DFT results

* CaIr2SiGe (space group No. 129), neutral germanium-on-silicon antisite defect, 30-atom cell: r2SCAN mean outward relaxation of the nearest neighbours around the defect 0.050 angstrom, largest atomic shift in the host crystal 0.115 angstrom